[PBE0-D3(BJ)] gaseous Ta(OtBu)5: shortest Ta-O distance (centre to ligand) = 1.871 Å, longest Ta-O distance (centre to ligand) = 1.925 Å, intrinsic atomic orbital charge on the central Ta = 1.82 e, Bader charge on the central Ta = 3.04 e